Compound & Symmetry & Theory & Result \\
\hline
LuAgCd3Te5 & P3m1 & hybrid DFT (HSE06) & calculated E_g (direct) 1.66 eV \\
potassium bismuth sulfide & R-3m & DFT (r2SCAN) & m_h* along the heaviest direction 26.327 m0; separation ΔE between the top valence band and the next lower band at the hole band edge 0.89 eV; conduction-band complexity factor 2.0 \\
LiNbO3-type FeScO3 & - & a switching path (energies and Berry phases in r²SCAN+U) & intrinsic coercive field 32.7 MV/cm \\
BaMg2F6 & Fm-3m & hybrid DFT (HSE06) & magnetization M 0.00 μ_B/atom \\